Crystal  Symmetry  Case  Theory  Remark  Result
InAl$_{2}$ScN$_{4}$  Pmmm  -  LDA  -  mean nearest-neighbour (NN) distance of aluminum for a coordination number of 6 2.159 Å
Zr$_{3}$HfO$_{8}$  P1  -  AM05  doubtful: it includes the strain energy of another functional's geometry  ΔE$_{f}$ -3.50 eV per atom
beta-trigermanium tetranitride  P6$_{3}$/m  (0001)-oriented surface, 4.6 Å thick film  PBEsol  -  mean distance to the closest neighbouring atom 1.804 Å; vertical distance between the film's topmost and bottommost nuclei 3.886 Å; shortest nearest-neighbor distance 1.750 Å
NbAs2  C2/m  (100) surface, 4.0 Å film  LDA  -  specific surface energy 1.37 J m⁻²
disilicon dinitride oxide  Cmc2$_{1}$  (010)-oriented surface, 11.1 Å thick film  HSE06@PBE  -  calculated lowest direct band-gap energy E$_{dir}$ 4.652 eV
GeSi$_{5}$N$_{8}$  Pm  indium atom occupying a silicon lattice site (site 4 of 5), 1 in every 10 substituted  PBEsol  -  cell length a 7.792 Å; b lattice parameter 2.990 Å; lattice parameter c 7.788 Å; average distance from the impurity site to the 4 nearest atoms 2.000 Å; relative variation of the volume per atom 4.990 %
Mo$_{2}$WNb$_{2}$  I4/mmm  -  PBE  -  average volume per atom 16.7 Å³ per atom
dilithium cuprate  C2/m  iron atom occupying a copper lattice site, 1 in every 5 substituted  PBEsol  -  net spin magnetic moment per cell 2.66 Bohr magnetons; highest spin magnetic moment among all atomic sites 2.440 Bohr magnetons